{"formula": "c-HfO₂", "xc": "DFT (PBEsol)", "remark": "doubtful: it includes the strain energy of another functional's geometry", "relative energy E_rel (reference: Pca21 structure) [meV atom⁻¹]": 49.67}